strontium lanthanum gallate in I4mm, no. 107 (+0.75% isotropic strain within the (110) plane) was studied in DFT (PBEsol) (remark: doubtful), where its hole mass (harmonic mean over directions) equals 2.325 m_e.
In₂Al₄P₃As₃ in Cm, no. 8 was studied in DFT (PBEsol), where its hole mass (harmonic mean over directions) equals 0.239 m_e.
In₃GaSe₃S in P3m1, no. 156 (+1.5% isotropic strain within the (0001) plane) was studied in PBE+D3(BJ), where its volume equals 28.0 Å³/atom.
Pb₂HfTiO₆ in P4mm, no. 99 (-0.75% isotropic strain within the (100) plane) was studied in DFT (r2SCAN), where its calculated smallest direct gap equals 3.288 eV.